Crystal  Space group  Theory  Remark  Mean bond length between the Au site and its 4 nearest neighbours [Å]
AuBi3O6  P2/m  hybrid DFT (HSE06)  -  1.988
LiAu2SbS4  I-4  DFT (r2SCAN)  doubtful: two programs disagree under PBEsol  2.500